Simulation summary

- wurtzite GaN (space group P6$_3$mc), Ni interstitial: DD-RSH-CAM (remark: a lower state may be missing; a further charge may be stable; this method missed its lab check) most positive stable charge 2 e, lowest charge state that is stable 0.00 e
- CH$_3$C adsorbed on the Si/Ti-terminated Ti$_5$Si$_3$(0001) surface: optB88-vdW//rev-vdW-DF2 (remark: the same calculation in rev-vdW-DF2 missed its lab check; the program warned about an electronic state) formation energy ΔE$_f$ with respect to gaseous CH$_4$ and H$_2$ 0.71 eV
- the reaction NiCl2* → NiCl* + Cl* on Si-terminated NiSi2(111): r2SCAN+rVV10//rev-vdW-DF2 (remark: this method puts whole depositions too far uphill) ΔE$_{rxn}$ (species adsorbed separately) -1.12 eV
- amorphous HfO2 with 6.7 OH per nm², reaction OH* + EtSH → SEt* + H2O (EtSH = ethanethiol), 1.19 nm² cell, gas at 10 Pa: transition-state theory on r2SCAN+rVV10 (remark: not checked against measurements; one patch of a glass that a learned potential made) E$_A$ (Arrhenius) for volatile product desorption at 250 °C 0.87 eV, log₁₀ of the Arrhenius prefactor for desorption of the gaseous reaction product, in s⁻¹, at 250 °C 16.3, log10(k$_{des}$/s⁻¹) of the gaseous product at 250 °C 8.0